Compound; Symmetry; System; Theory; Result
monoclinic iron disulfide (FeS₂); C2/m; -; DFT (r2SCAN); "hole mass 3° off the c-axis 0.70 m_0; hole effective mass along b 1.7 m_0; m_h at 3° to the (100) plane normal 3.7 m_0"
hexagonal Ni₂SbTe₂; P6₃/mmc; antimony-121 Mössbauer spectra; r2SCAN+rVV10; "Sb Mössbauer shift δ (w.r.t. InSb) -0.05 mm/s; Sb Mössbauer quadrupole coupling constant e²qQ -7.70 mm/s; EFG tensor eigenvalue V_zz for Sb 17.6 ×10²¹ V/m²; η_Q(Sb) 0.00"
monoclinic Cd₂MgTe₃; Cc; -; r2SCAN+rVV10; bulk modulus B 41 GPa
Sc5Ir4In; P4/mmm; -; DFT (r2SCAN); "orbital-resolved DOS at E_F for Sc 3d (eV⁻¹ per Sc atom) 0.19; orbital-resolved DOS at E_F for Ir 5d (eV⁻¹ per Ir atom) 0.12; orbital-resolved DOS at E_F for In 5s (eV⁻¹ per In atom) 0.032; orbital-resolved DOS at E_F for In 5p (eV⁻¹ per In atom) 0.29"
Ca4Ga3Si; Pmm2; -; DFT (r2SCAN); "avg. Bader vol. (Ca) 15.9 Å^3; avg. Bader vol. (Ga) 35.0 Å^3; avg. Bader vol. (Si) 36.6 Å^3"
Ac3Zn2CoO9; P-3m1; -; r2SCAN+U; Fermi-level spin polarization 98 %
nitronium nitrate (dinitrogen pentoxide); P6₃/mmc; -; r2SCAN+rVV10; E(VB) − E(VB−1) 0.00 eV
hexagonal copper(II) sulfide (CuS); P6₃mc; -; DFT (r2SCAN); d_NN(Cu–S) 2.23 Å